{"formula": "substitutional Ga at the Co site 4.1 Å below the Al/Co-terminated CoAl(110) surface", "xc": "BEEF-vdW on rescaled rev-vdW-DF2 geometries", "remark": "the same calculation in rev-vdW-DF2 missed its lab check on pure metals", "Ga_Co defect formation energy with chemical potentials from gas-phase GaH3 minus 3/2 H2 for Ga and the ferromagnetic elemental solid for Co [eV]": 0.75}
{"formula": "C in place of one Rh atom in the top plane of the Rh(100) surface", "case": "C relaxes off the site", "xc": "BEEF-vdW on rescaled rev-vdW-DF2 geometries", "remark": "the same calculation in rev-vdW-DF2 missed its lab check on pure metals", "substitution energy E_subst with CH4 gas minus 2 H2 as the C source and solid Rh as the Rh sink [eV]": 1.71, "energy of segregation from the corresponding site 3.7 Å deep to this site (negative if favorable) [eV]": -1.85}
{"formula": "W in place of one Si atom in the top plane of the Si-terminated MnP-type RhSi(011) surface", "case": "indexed with b < a < c", "xc": "BEEF-vdW on rescaled rev-vdW-DF2 geometries", "remark": "the same calculation in rev-vdW-DF2 missed its lab check on pure metals; magnetic, but relaxed without spin", "substitution energy of W for Si relative to bulk W and bulk Si [eV]": 3.68}
{"formula": "single Ge-for-Pd substitution in the uppermost atomic plane of Pd(100)", "xc": "RPBE on rescaled rev-vdW-DF2 geometries", "remark": "the same calculation in rev-vdW-DF2 missed its lab check on pure metals", "substitution energy of Ge for Pd relative to bulk Ge and bulk Pd [eV]": -1.86, "energy of segregation from the corresponding site 3.9 Å deep to this site (negative if favorable) [eV]": -0.22}
{"formula": "single Pd-for-Ir substitution in the uppermost atomic plane of Ir(111)", "xc": "RPBE on rescaled rev-vdW-DF2 geometries", "remark": "the same calculation in rev-vdW-DF2 missed its lab check on pure metals", "substitution energy of Pd for Ir relative to bulk Pd and bulk Ir [eV]": -0.16, "energy of segregation from the corresponding site 4.4 Å deep to this site (negative if favorable) [eV]": -0.60}
{"formula": "copper in place of an tantalum atom in amorphous TaN", "case": "unweighted average over sites", "xc": "r2SCAN", "remark": "not checked against measurements; a learned potential made the glass", "substitution energy relative to bulk Cu and bulk Ta [eV]": 2.21}
{"formula": "Si-terminated NiSi2(111) surface with one Si atom at 4.6 Å depth replaced by O", "case": "off-site relaxation of O", "xc": "rev-vdW-DF2", "remark": "this method missed its lab check on pure metals", "substitutional formation energy E_f (μ_O from gaseous H2O minus H2, μ_Si from bulk solid Si) [eV]": 1.54}
{"formula": "substitutional O at the Ti site 0.2 Å below the Si/Ti-terminated Ti5Si3(0001) surface", "case": "off-site relaxation of O", "xc": "rev-vdW-DF2", "remark": "this method missed its lab check on pure metals", "substitutional formation energy E_f (μ_O from gaseous H2O minus H2, μ_Ti from bulk solid Ti) [eV]": -1.63}
{"formula": "P in place of one Mo atom 3.0 Å below the Mo(100) surface", "xc": "rev-vdW-DF2", "remark": "this method missed its lab check on pure metals", "ΔE_sub (P from PH3(g) − 3/2 H2(g), Mo to Mo(s)) [eV]": -0.42, "energy of segregation from the corresponding site 4.6 Å deep to this site (negative if favorable) [eV]": -0.52}
{"formula": "substitutional Zn impurity at a lattice site 2.2 Å beneath the (110) surface of Nb", "xc": "BEEF-vdW on rescaled rev-vdW-DF2 geometries", "remark": "the same calculation in rev-vdW-DF2 missed its lab check on pure metals", "substitution energy of Zn for Nb relative to bulk Zn and bulk Nb [eV]": 0.42, "energy of segregation from the corresponding site 4.6 Å deep to this site (negative if favorable) [eV]": 0.35}
{"formula": "Si-terminated IrSi(011) surface with one Si atom at 4.5 Å depth replaced by Ru", "case": "indexed with b < a < c", "xc": "r²SCAN+rVV10 on rescaled rev-vdW-DF2 geometries", "remark": "the same calculation in rev-vdW-DF2 missed its lab check on pure metals; a whole plane shifted sideways, so it may depend on the slab's size", "substitution energy of Ru for Si relative to bulk Ru and bulk Si [eV]": 3.30}
{"formula": "single Mo-for-Ru substitution in the uppermost atomic plane of Ru(10-11)", "xc": "RPBE on rescaled rev-vdW-DF2 geometries", "remark": "the same calculation in rev-vdW-DF2 missed its lab check on pure metals", "substitution energy of Mo for Ru relative to bulk Mo and bulk Ru [eV]": -0.10, "energy of segregation from the corresponding site 4.4 Å deep to this site (negative if favorable) [eV]": 0.16}
{"formula": "single B-for-Cu substitution in the uppermost atomic plane of Cu(111)", "xc": "RPBE on rescaled rev-vdW-DF2 geometries", "remark": "the same calculation in rev-vdW-DF2 missed its lab check on pure metals", "ΔE_sub (B from BH3(g) − 3/2 H2(g), Cu to Cu(s)) [eV]": 0.74, "energy of segregation from the corresponding site 4.1 Å deep to this site (negative if favorable) [eV]": -0.32}
{"formula": "Cu_Al in IrAl(110) (Al/Ir-terminated, site depth 4.4 Å)", "xc": "BEEF-vdW on rescaled rev-vdW-DF2 geometries", "remark": "the same calculation in rev-vdW-DF2 missed its lab check on pure metals", "substitution energy of Cu for Al relative to bulk Cu and bulk Al [eV]": 1.98}
{"formula": "substitutional Ge impurity at a lattice site 4.6 Å beneath the (110) surface of Ta", "xc": "rev-vdW-DF2", "remark": "this method missed its lab check on pure metals", "substitution energy of Ge for Ta relative to bulk Ge and bulk Ta [eV]": -0.36}
{"formula": "Ru in place of one Pt atom 1.0 Å below the Si-terminated PtSi(011) surface", "case": "axes b < a < c", "xc": "rev-vdW-DF2", "remark": "this method missed its lab check on pure metals", "substitution energy of Ru for Pt relative to bulk Ru and bulk Pt [eV]": 0.30, "energy of segregation from the corresponding site 4.0 Å deep to this site (negative if favorable) [eV]": 0.45}
{"formula": "B in place of one Si atom in the top plane of the Mo/Si-terminated tetragonal MoSi2(110) surface", "case": "off-site relaxation of B", "xc": "r²SCAN+rVV10 on rescaled rev-vdW-DF2 geometries", "remark": "the same calculation in rev-vdW-DF2 missed its lab check on pure metals", "ΔE_sub (B from BH3(g) − 3/2 H2(g), Si to Si(s)) [eV]": 0.21, "energy of segregation from the corresponding site 4.5 Å deep to this site (negative if favorable) [eV]": -0.56}
{"formula": "Ni in place of one Ru atom 0.2 Å below the Ru/Si-terminated CsCl-type RuSi(110) surface", "xc": "RPBE on rescaled rev-vdW-DF2 geometries", "remark": "the same calculation in rev-vdW-DF2 missed its lab check on pure metals", "substitutional formation energy referenced to ferromagnetic solid Ni and to solid Ru [eV]": 0.34, "energy of segregation from the corresponding site 4.2 Å deep to this site (negative if favorable) [eV]": -0.68}
{"formula": "H_Ni in NiSi(111) (Ni/Si-terminated, site depth 4.0 Å)", "case": "axes b < a < c, H sits at the side of the vacancy, whose formation is included", "xc": "r²SCAN+rVV10 on rescaled rev-vdW-DF2 geometries", "remark": "the same calculation in rev-vdW-DF2 missed its lab check on pure metals", "substitution energy (H taken from gaseous ½ H2, Ni returned to ferromagnetic solid Ni) [eV]": 2.51}
{"formula": "Si-terminated TaSi2(10-12) with one Ta atom replaced by Si at a depth of 4.2 Å", "xc": "BEEF-vdW on rescaled rev-vdW-DF2 geometries", "remark": "the same calculation in rev-vdW-DF2 missed its lab check on pure metals", "substitution energy of Si for Ta relative to bulk Si and bulk Ta [eV]": 4.05}
{"formula": "H in place of one Ru atom 4.3 Å below the Al-terminated RuAl(100) surface", "case": "H sits at the side of the vacancy, whose formation is included", "xc": "BEEF-vdW on rescaled rev-vdW-DF2 geometries", "remark": "the same calculation in rev-vdW-DF2 missed its lab check on pure metals", "substitution energy (H taken from gaseous ½ H2, Ru returned to solid Ru) [eV]": 1.72}
{"formula": "Si in place of one Ti atom 4.7 Å below the Si-terminated C54-TiSi2(111) surface", "case": "cell edges a₀ < b₀ < c₀", "xc": "r²SCAN+rVV10 on rescaled rev-vdW-DF2 geometries", "remark": "the same calculation in rev-vdW-DF2 missed its lab check on pure metals; the clean surface is partly reconstructed", "substitution energy of Si for Ti relative to bulk Si and bulk Ti [eV]": 4.44}
{"formula": "Si-terminated ZrSi2(021) surface with one Si atom at 0.4 Å depth replaced by Ru", "case": "axes c < a < b, Ru relaxes off the site", "xc": "RPBE on rescaled rev-vdW-DF2 geometries", "remark": "the same calculation in rev-vdW-DF2 missed its lab check on pure metals", "substitution energy of Ru for Si relative to bulk Ru and bulk Si [eV]": -0.46, "energy of segregation from the corresponding site 5.3 Å deep to this site (negative if favorable) [eV]": -1.33}
{"formula": "In on Ti's site in amorphous TiN", "case": "mean over sites", "xc": "PBEsol on r²SCAN geometries", "remark": "not checked against measurements; a learned potential made the glass", "substitution energy relative to bulk In and bulk Ti [eV]": 4.36}